When the reaction Sb (adatom) + Si (top layer) → Sb (top layer) + Si (adatom) (an adatom's exchange into the top layer) on clean Si(001)-2×1 (2.36 nm² cell) is calculated with HSE06-D3(BJ)//r2SCAN+rVV10 (remark: not checked against measurements; a bare dimer is flat rather than buckled in some state), the reaction energy (to the product, at the best site found) is -0.34 eV.